r2SCAN+U+rVV10 run on MgCr(CO₃)₂ [No. 14] finished: calculated minimum direct band gap = 1.74 eV